Calculated properties

We ran RPBE on vacancy-mediated diffusion of substitutional Nb paired with a vacancy on the Al sublattice along the Σ3 (111)[1-10] symmetric tilt boundary of CsCl-type IrAl (remark: not checked against measurements) and found that its segregation energy from the same defect in bulk IrAl (negative if bound) is -0.48 eV.